According to PBE, Mn2FeCo in Pmm2 (remark: doubtful) has a volume of 10 Å³ per atom.
According to r2SCAN, Lu₃Ni₄Sb₄Y in P4̄3m, No. 215 (at 12 GPa) has a hole mass (harmonic mean over directions) of 0.249 m_e.
According to PBE+U, Ba2CrTeO6 in R-3m has a largest spin moment on one atom of 2.960 μB.
At the MACE-MPA-0 (machine-learned potential) level, CoTiF6 in Fm-3m (-3% biaxial strain in the (001) plane) (remark: not the ground state) shows an energy relative to the unstrained cell of 19.28 meV/atom and a mean in-plane stress, positive in tension of -7.376 GPa.
At the PBE level, MoTaN2 in P63/mmc shows a volume of 11 Å³ per atom.
According to LAK, HfO₈SiZr₂ in Cmmm, No. 65 (remark: doubtful: it includes the strain energy of another functional's geometry) has an energy of formation of -3.5 eV per atom.
At the PBE level, Ge₃Ni₄Si in Pm, No. 6 (+1% biaxial strain in the (001) plane) shows a longest distance from Ge to its first shell of neighbours of 2.871 Å and a strain normal to the (001) plane of -0.960 %.
At the PBE+D3(BJ) level, PtSSe in P3m1 (+1% uniaxial strain along [1-100]) shows a lattice constant a of 3.701 Å, a lattice constant c of 18.77 Å, a density of 9.194 g/cm³, a mean distance to the nearest neighbour of 2.456 Å, a shortest distance from S to its first shell of neighbours of 2.419 Å and a longest distance from S to its first shell of neighbours of 2.438 Å.